DFT results

crystal  theory  valence offset (film less substrate) [eV]  conduction offset (film less substrate) [eV]
HfZrO₄(102̄) (P2₁) [ferroelectric hafnia (210)] covered by GaN(112̄0) (P6₃mc)  r²SCAN+rVV10 with HSE06 band edges  1.75  -0.77